Computed values

At the DFT-r2SCAN level, NbRh8 (space group I4/mmm) shows a rigidity modulus of 150 GPa, an E-modulus of 380 GPa, a Poisson coefficient of 0.27, a ρ_calc of 12 g/cc, a bulk modulus under hydrostatic loading of 272 GPa and an elastic anisotropy index Aᵁ of 0.39.

At the DFT-r2SCAN level, Na2Sn(BO3)2 (space group R-3) shows a rigidity modulus of 50.5 GPa, an E-modulus of 129 GPa, a Poisson coefficient of 0.27, a ρ_calc of 3.96 g/cc, a bulk modulus under hydrostatic loading of 90.9 GPa and an elastic anisotropy index Aᵁ of 2.0.

At the DFT-r2SCAN level, Y8As4PSe3 (space group R-3m) shows a rigidity modulus of 56.4 GPa, an E-modulus of 138 GPa, a Poisson coefficient of 0.22, a ρ_calc of 5.49 g/cc, a bulk modulus under hydrostatic loading of 83.5 GPa and an elastic anisotropy index Aᵁ of 0.63.

At the r2SCAN+U level, NaUO3 (space group Pnma) shows a rigidity modulus of 58.3 GPa, a Poisson coefficient of 0.24, a ρ_calc of 7.27 g/cc, a bulk modulus under hydrostatic loading of 91.8 GPa, an elastic anisotropy index Aᵁ of 0.53 and a Pugh's ductility index (B/G) of 1.58. In experiments on it, the density is 7.2 g/cm³ (orthorhombic CaTiO3 type, X-ray density, X-ray powder diffraction).